{"formula": "CrNi14Cu", "sg": "P4/mmm", "case": "neutral B interstitial, 32-atom cell, from the pure elements", "xc": "r2SCAN", "remark": "doubtful", "E_f [eV]": 0.1}
{"formula": "Mg5NiO6 (magnesium nickel oxide)", "sg": "C2/m", "case": "neutral H at an interstitial site, relative to the pure elements, supercell of 36 atoms", "xc": "TM", "remark": "doubtful: it includes the strain energy of another functional's geometry", "E_f [eV]": 2.1}
{"formula": "KNaTeBr6", "sg": "P312", "case": "neutral Na interstitial, 27-atom cell, from the pure elements", "xc": "HSE06", "remark": "doubtful: it includes the strain energy of another functional's geometry", "E_f [eV]": -1.3}
{"formula": "Cd5HgSSe5", "sg": "R3", "case": "neutral vacancy on the Se sublattice (site 3 of 3), relative to the pure elements, supercell of 24 atoms", "xc": "PBEsol", "E_f [eV]": 2.3}
{"formula": "intermetallic Co2Pt5Ni5", "sg": "C2/m", "case": "neutral N at an interstitial site, relative to the pure elements, supercell of 36 atoms", "xc": "PET-OMat-S (machine-learned potential)", "E_f [eV]": 1.2}
{"formula": "Pd3AuSn2Sb6", "sg": "R-3", "case": "neutral Sb-on-Sn antisite, 24-atom cell, from the pure elements", "xc": "HSE06", "remark": "doubtful: it includes the strain energy of another functional's geometry", "E_f [eV]": -0.3}
{"formula": "PbCd3S4", "sg": "Pm", "case": "neutral Cd-on-Pb antisite, 32-atom cell, from the pure elements", "xc": "PBEsol", "E_f [eV]": -0.7}
{"formula": "MgHf3N4 (magnesium hafnium nitride)", "sg": "Pm-3m", "case": "neutral vacancy on the N sublattice (next to 4 Hf and 2 Mg), relative to the pure elements, supercell of 32 atoms", "xc": "MACE-MPA-0 (machine-learned potential)", "E_f [eV]": 3.8}
{"formula": "intermetallic Pd4AuIn3", "sg": "P4/mmm", "case": "neutral Au-on-Pd antisite defect, relative to the pure elements, supercell of 32 atoms", "xc": "optB88-vdW", "remark": "doubtful: it includes the strain energy of another functional's geometry", "E_f [eV]": 0.8}
{"formula": "Y5SnTe4 (yttrium tin telluride)", "sg": "I4/m", "case": "neutral vacancy on the Y sublattice (next to 1 Sn and 5 Te), relative to the pure elements, supercell of 30 atoms", "xc": "LDA", "remark": "doubtful: it includes the strain energy of another functional's geometry", "E_f [eV]": 1.5}
{"formula": "ordered Si0.5Ge0.5", "sg": "Imm2", "case": "neutral vacancy on the Ge sublattice (next to 3 Ge and 1 Si), in the germanium-rich limit, using a cell of 32 atoms", "xc": "SevenNet-0 (machine-learned potential)", "E_f [eV]": 1.7}
{"formula": "La2Ni4AlP3 (lanthanum nickel aluminum phosphide)", "sg": "P-4m2", "case": "neutral Al-on-P antisite defect (4-fold site), relative to the pure elements, supercell of 30 atoms", "xc": "mBEEF", "remark": "doubtful: it includes the strain energy of another functional's geometry", "E_f [eV]": 0.4}
{"formula": "ScHf5N6 (scandium hafnium nitride)", "sg": "C2/m", "case": "neutral vacancy on the Hf sublattice (site 3 of 3), relative to the pure elements, supercell of 36 atoms", "xc": "PBEsol", "remark": "doubtful", "E_f [eV]": 2.5}
{"formula": "BaCu3S3", "sg": "R-3", "case": "neutral S vacancy, 28-atom cell, from the pure elements", "xc": "PET-OMAD-S (machine-learned potential)", "E_f [eV]": 1.6}
{"formula": "Y2Pd5Si2", "sg": "P4/mmm", "case": "neutral Y vacancy (12-fold site), 36-atom cell, from the pure elements", "xc": "PBEsol", "remark": "doubtful", "E_f [eV]": 4.5}
{"formula": "La4O4Sb3", "sg": "C2", "case": "neutral vacancy on the La sublattice (site 2 of 3), relative to the pure elements, supercell of 33 atoms", "xc": "PET-MAD-S 1.6 (machine-learned potential)", "E_f [eV]": 5.4}